First-principles data

r²SCAN+rVV10, against HSE06's band edges gives a substitutional iron impurity at the gallium site (FeGa) in Ga4 Sb2 Se1 Sn1 (space group I4̄2m) an acceptor ionization energy of 0.34 eV and an energy separation between the deepest defect level and the nearest band edge of 0.33 eV.

r2SCAN meta-GGA predicts that Cs2 O9 V4 (space group I4̄2d) has a bulk elastic modulus of 43 GPa.

r²SCAN+rVV10 predicts that α-CsReO4 (space group I41/amd) has an average volume per atom of 20.6 Å3/atom.

the study of doping limits (r²SCAN, against HSE06's band edges) predicts that As2 Ba2 Cd1 (space group Cmc2₁) has a depth of the n-type pinning level below the bottom of the conduction band of -0.366 eV and a p-type dopability limit above the valence band edge of -0.29 eV.

RPBE gives the (10-14) surface of CaNbN2 (space group R-3m) an Ead of N using RPBE of 0.99 eV.

r2SCAN meta-GGA predicts that Hg1 Lu2 O4 (space group Fd3̄m) has a magnetic moment per atom of 0.00 μ_B/atom.

r²SCAN+rVV10 predicts that Ga2 O1 Sc4 (space group I4/mmm) has a formation energy per atom of -1.37 eV atom⁻¹.

r2SCAN meta-GGA predicts that Al1 N1 Ti3 (space group Pm3̄m) has a lowest antisite pair formation energy of 1.55 eV.

r2SCAN meta-GGA predicts that the (010) surface of Hf1 Nb8 O48 Pb16 Ti3 Zn4 (space group Cm) has a specific surface energy of 0.82 J m-2.

r2SCAN meta-GGA predicts that Mo2 O5 (space group I4̄) has a modulus of elasticity in shear of 69 GPa and a modulus of elasticity of 181 GPa.

r2SCAN meta-GGA gives Ag2 B1 Ga1 Se4 (space group I4̄) an average volume per atom of 22.0 Å3/atom.

r²SCANh gives Zn16Nb7AsN24 (space group Pm) an average volume per atom of 12.4 Å3/atom.

r2SCAN meta-GGA predicts that Eu1 Ga3 Ir1 (space group Pm3̄m) has a crystal density of 10.17 g/cc, an energy above the convex hull of competing phases of 49 meV per atom, an E_coh per atom of 4.19 eV atom⁻¹ and an electronic DOS g(EF) of 0.48 per eV per atom.

r2SCAN meta-GGA gives the (10-11) surface of Ba6Ni5O15 (space group R32) (remark: may be polar) a specific surface energy of 0.90 J m-2.

r2SCAN meta-GGA predicts that the (102) surface of Al3 As1 Cr4 Mg4 S16 (space group P2/m) has a specific surface energy of 0.93 J m-2.

RPBE predicts that the (101) surface of Ga1 La1 Pd2 (space group Pnma) has an Ead of H using RPBE of -0.35 eV.

r²SCAN+rVV10 gives Mg2CdTeSe2 (space group Cc) an average volume per atom of 28.9 Å3/atom.

r²SCAN+rVV10 predicts that As1 Bi5 Ca8 (space group I4̄) has an average volume per atom of 30.4 Å3/atom.

HSE06 hybrid DFT predicts that ordered In₀.₁₂₅Ga₀.₈₇₅N (space group Cm) has a calculated Eg of 2.74 eV.

r2SCAN meta-GGA predicts that Ge2 Nb1 (space group P6₂22) has a formation energy per atom of -0.33 eV atom⁻¹. Measurements on it find a formation enthalpy of -87.1 kJ/mol (hexagonal, 298 K, derived from disproportionation temperature and thermodynamic data).

r²SCANh predicts that Bi2O2Te (space group I4/mmm) has a calculated Eg of 0.51 eV.

r²SCANh gives Mg16 S7 Se8 Te1 (space group I4̄2m) a magnetic moment per atom of 0.00 μ_B/atom.

r2SCAN meta-GGA gives a neutral gallium vacancy defect (VGa) in Au2 Ga1 Sr1 (space group Pnma) a vacancy-induced Δμ_tot of 0.00 μB.

r2SCAN meta-GGA predicts that L10 NiPt (space group P4/mmm) has an average volume per atom of 13.2 Å3/atom.

r²SCAN+rVV10 gives a neutral Se vacancy in CrVSe3 (space group P21/m) a vacancy-induced Δμ_tot of 2 μB.

r2SCAN meta-GGA predicts that B32 C16 La16 Mn1 Pd31 (space group I4̄2m) has a formation energy per atom of -0.57 eV atom⁻¹.

r²SCAN+rVV10 gives SnS2 (space group I4/mcm) a modulus of elasticity in shear of 24 GPa and a modulus of elasticity of 63 GPa.

the study of doping limits (r²SCAN, against HSE06's band edges) predicts that As1 Mg1 Na1 (space group P4/nmm) has a depth of the n-type pinning level below the bottom of the conduction band of -0.408 eV and a p-type dopability limit above the valence band edge of -0.06 eV.

r2SCAN meta-GGA predicts that orthorhombic MgSiN2 (space group Pna21) has an average volume per atom of 10.6 Å3/atom.

r2SCAN meta-GGA predicts that full-Heusler Ru₂VGa has a magnetic moment per atom of 0.00 μ_B/atom.

r2SCAN meta-GGA predicts that the (011) surface of Cu1 O2 Pb1 (space group Imma) has a specific surface energy of 0.71 J m-2.

r2SCAN meta-GGA predicts that Ba1 O6 Ta2 (space group Imma) has a formation energy per atom of -3.16 eV atom⁻¹.